| compound | space group | case | functional | result |
|---|---|---|---|---|
| orthorhombic Ca<sub>2</sub>Bi<sub>2</sub>O<sub>7</sub> | Imma, orthorhombic | Sb-for-Bi substitution (site 1 of 2), 1 out of 8 | HSE | calculated largest energy gap near the Fermi level 1.901 eV; calculated ε(lowest unoccupied) − ε(highest occupied) 1.901 eV |
| monoclinic cadmium metatantalate | C2/m, monoclinic | - | MACE-MPA-0 (machine-learned potential) | bulk modulus B 103 GPa |
| monoclinic FeCo<sub>11</sub> | C2, monoclinic | Mn-for-Co substitution (site 4 of 4), 1 out of 33 | r²SCAN | a-axis lattice constant 7.415 Å; unit-cell edge length b 4.275 Å; c-axis length 8.539 Å; average nearest-neighbor distance at the 12-coordinate dopant site 2.517 Å; relative change in volume per atom 0.897 % |
| triclinic Ba<sub>3</sub>Ag<sub>8</sub>Ga<sub>3</sub> | P-1, triclinic | - | r²SCAN | mean density of states in a window of roughly ±0.4 eV centred on E<sub>F</sub> 0.476 states/eV per atom |